First-principles data

Crystal & Symmetry & System & Theory & Median energy of optical transitions [eV] \\
\hline
TiGeO₄ & P4̄2₁m & periodic 2/2 multilayer & hybrid DFT (HSE06) & 8.960 \\
Cu2GeSSe2 & Cmc21 & - & DFT-PBEsol & 2.252 \\
PbSeS & P2₁2₁2 & periodic 2/2 multilayer & hybrid DFT (HSE06) & 4.553 \\